Computed values

Be2 Bi4 Pb1 Sn1 [#82], in the unit cell of Be2SnPbSb4 by HSE06 hybrid DFT → DOS near E_F (about ±0.2 eV) 0.054 states/eV per atom
Ba1 O6 Rh2 Sr1 [#156] by DFT-LDA → DOS near E_F (about ±0.2 eV) 0.561 states/eV per atom
Ba1 Cu2 Hg1 P2 [#164] by HSE06 hybrid DFT → DOS near E_F (about ±0.2 eV) 0.106 states/eV per atom
Ag1 Hf1 La1 N1 [#63] by OFR2 → DOS near E_F (about ±0.2 eV) 0.443 states/eV per atom
InBi [P4/nmm], +1% uniaxial strain along [110] by r²SCAN-L (remark: doubtful: the k-mesh, or the interpolation on it, may be too coarse) → DOS near E_F (about ±0.2 eV) 0.274 states/eV per atom, average Fermi velocity 6.009 10⁵ m/s
Al3 As1 Ga1 Sb3 [#156] by DFT-LDA (remark: doubtful: the k-mesh, or the interpolation on it, may be too coarse) → DOS near E_F (about ±0.2 eV) 0.038 states/eV per atom
alpha-diplatinum silicide, under uniaxial strain of +2% in the [110] direction, other dimensions fixed by DFT (PBEsol) → DOS near E_F (about ±0.2 eV) 0.276 states/eV per atom, average Fermi velocity 9.628 10⁵ m/s, E(ε) − E(0) 8.105 meV per atom, uniaxial stress σ (positive in tension) 8.130 GPa
CaYZn2Ga2 [P-3m1], +2% biaxial strain in the (0001) plane, other dimensions held by DFT (PBEsol) → DOS near E_F (about ±0.2 eV) 0.395 states/eV per atom, E(ε) − E(0) 7.631 meV per atom, average in-plane stress (tensile positive) 3.233 GPa
Ba2InP2 [Cmc21] by HSE06 hybrid DFT (remark: doubtful) → DOS near E_F (about ±0.2 eV) 0.232 states/eV per atom
Ag1 Rh7 [#225], (001) in-plane biaxial strain of +1.2% by r2SCAN meta-GGA → DOS near E_F (about ±0.2 eV) 1.480 states/eV per atom, E(ε) − E(0) 4.256 meV per atom, average in-plane stress (tensile positive) 3.877 GPa
Pd3Zn2In [P4/mmm], -1.2% uniaxial strain along [100] by r²SCAN-L → DOS near E_F (about ±0.2 eV) 0.366 states/eV per atom
As1 Nb6 Sn2 [#189] by HSE06 hybrid DFT → DOS near E_F (about ±0.2 eV) 0.666 states/eV per atom
Ag1 In2 Ni2 [#156] by DFT (PBEsol) → DOS near E_F (about ±0.2 eV) 0.568 states/eV per atom
Ga1 N1 Zr3 [#63] by OFR2 → DOS near E_F (about ±0.2 eV) 0.574 states/eV per atom
B1 C1 Sc6 [#10], (001) in-plane biaxial strain of -1.6% by N12 → DOS near E_F (about ±0.2 eV) 1.235 states/eV per atom
Co2NbGe2 [P4/mbm] by revTPSS (remark: doubtful) → DOS near E_F (about ±0.2 eV) 0.789 states/eV per atom
Mo2 Ru1 [#164] by DFT (PBEsol) → DOS near E_F (about ±0.2 eV) 1.185 states/eV per atom, G_H 73.66 GPa, E_VRH 203.6 GPa, elastic stiffness constant C11 411.7 GPa, elastic stiffness constant C12 273.5 GPa, elastic stiffness constant C13 190.1 GPa
Co2PtNi2Al5 [Amm2] by vdW-DF-cx → DOS near E_F (about ±0.2 eV) 0.529 states/eV per atom, near-E_F spin polarization 0.89 %, largest single-site spin moment (m_max) 0.164 μ_B
Mo7 Nb3 [#12] by r2SCAN meta-GGA → DOS near E_F (about ±0.2 eV) 0.533 states/eV per atom
Ga1 La1 N1 Pt1 [#129], ε_[100] = +1.2%, uniaxial by DFT (PBEsol) → DOS near E_F (about ±0.2 eV) 0.325 states/eV per atom, E(ε) − E(0) 0.604 meV per atom, uniaxial stress σ (positive in tension) 1.014 GPa
BaSb [C2/m] by PBEsol+D3(BJ) → DOS near E_F (about ±0.2 eV) 0.248 states/eV per atom, average Fermi velocity 2.823 10⁵ m/s
Al2 Fe1 O1 Zr4 [#164], in the unit cell of Ti4FeAl2O by DFT (PBEsol) → DOS near E_F (about ±0.2 eV) 0.691 states/eV per atom
Hg3 Se5 Sn2 [#139] by DFT-LDA → DOS near E_F (about ±0.2 eV) 0.266 states/eV per atom
Se1 Sn1 Te1 Zn1 [#160] by rVV10 → DOS near E_F (about ±0.2 eV) 0.043 states/eV per atom
Ba2RuPbS6 [P4/mmm], at 4 GPa by r2SCAN meta-GGA → DOS near E_F (about ±0.2 eV) 0.349 states/eV per atom, largest single-site spin moment (m_max) 1.965 μ_B
Cu3 Pt4 [#139] by DFT-LDA → DOS near E_F (about ±0.2 eV) 1.037 states/eV per atom
As4 Cd2 In1 V1 [#82] by r2SCAN meta-GGA → DOS near E_F (about ±0.2 eV) 0.091 states/eV per atom
Ag1 Cu1 In5 [#107] by HISS → DOS near E_F (about ±0.2 eV) 0.355 states/eV per atom
MoOBr2 [C2/m], +3.6% biaxial strain in the (100) plane by SG4 → DOS near E_F (about ±0.2 eV) 0.432 states/eV per atom
Cu5 Pd1 [#189] by DFT (PBEsol) → DOS near E_F (about ±0.2 eV) 0.352 states/eV per atom, G_H 51.74 GPa, E_VRH 141.2 GPa, elastic stiffness constant C11 249.2 GPa, elastic stiffness constant C12 158.4 GPa, elastic stiffness constant C13 113.7 GPa
In2Al2P3Sb [R3m], -3% biaxial strain in the (11-20) plane by MS-B86bl → DOS near E_F (about ±0.2 eV) 0.060 states/eV per atom
Ag3 La4 Pd1 [#25], +1.5% biaxial strain in (001), no Poisson relaxation by HISS+SOC → DOS near E_F (about ±0.2 eV) 0.733 states/eV per atom, E(ε) − E(0) 4.200 meV per atom, average in-plane stress (tensile positive) 1.480 GPa